First-principles data

| Formula | Space group | Theory | Isotropic shear modulus μ (Hill approximation) [GPa] | Modulus of elasticity (Hill average) [GPa] | C11 [GPa] | C12 [GPa] | C13 [GPa] | C33 [GPa] |
|---|---|---|---|---|---|---|---|---|
| LiBaInSb2 | I-4m2, No. 119 | PET-OMat-S (machine-learned potential) | 13.26 | 34.96 | 62.24 | 14.14 | 21.50 | 49.92 |
| V2Ru3In | P4/mmm | PET-MAD-S 1.6 (machine-learned potential) | 72.90 | 192.8 | 315.6 | 135.6 | 130.3 | 225.3 |